Compound, Space group, Theory, Result
Mn1 Ni1 P1, P21/m, r2SCAN, number of 3d electrons per manganese atom in filled states 5.6; Mn 3d-band center vs. EF (occupied states) -3.08 eV; number of 3d electrons per nickel atom in filled states 8.9; Ni 3d-band center vs. EF (occupied states) -2.67 eV; number of 3p electrons per phosphorus atom in filled states 4.0; P 3p-band center vs. EF (occupied states) -5.40 eV
Ag5 Cl6 Na1, C2/m, r2SCAN, electron band mass 0.32 m₀
scandium monotelluride (ScTe), Fm-3m, r²SCAN+rVV10, Bader partial charge averaged over Sc sites 1.51 e; Bader partial charge averaged over Te sites -1.51 e
Ag4 Rh1 Y5, P4/mmm, r2SCAN, R(450 nm) 36 %; R(550 nm) 39 %; R(633 nm) 49 %; R(650 nm) 53 %
Au1 In3 Pt4 Sr2, P-4m2, r2SCAN, G 20.5 GPa; Young's modulus (Y) 57.3 GPa; Poisson coefficient 0.40; mass density 11.1 g cm⁻³; bulk modulus 90.8 GPa; A^U 0.29
Ca8Rh2Sn, C2/m, r2SCAN, "spectral width of the hyperbolic regime 0.00 eV; mean ε2 over 800–2500 nm (interband only, no Drude term) 25"
Hf3NiAl2N, Fd-3m, r2SCAN, imaginary dielectric function ε2 (interband only) at 0.5 eV 47; imaginary dielectric function ε2 (interband only) at 0.75 eV 41; imaginary dielectric function ε2 (interband only) at 1 eV 46; imaginary dielectric function ε2 (interband only) at 1.25 eV 38; imaginary dielectric function ε2 (interband only) at 1.5 eV 26; imaginary dielectric function ε2 (interband only) at 2 eV 18
Mg2 O7 P1 V1, Cm, r2SCAN, stiffness coefficient c46 1.8 GPa
Ag1 Ba1 In2, R-3m, r2SCAN, spectral position of the reflectivity minimum 520 nm; dip reflectance 37 %
Ac2 Cl2 Se1, R-3m, r²SCAN+rVV10, calculated band-gap energy (incl. SOC) 0.00 eV
H1 Sc1 Se1, P-6m2, r2SCAN, K/G 1.30; speed of longitudinal sound waves 6.34 km s⁻¹; transverse sound velocity 3.91 km s⁻¹; average elastic wave velocity vm 4.31 km s⁻¹; Debye temperature (ΘD) 534 K; minimum lattice thermal conductivity 1.4 W/(m K)
plutonium disilicide (PuSi2), I41/amd, r2SCAN, electric field gradient Vzz at Si -2.42 ×10²¹ V/m²; EFG asymmetry parameter η at the Si site 0.10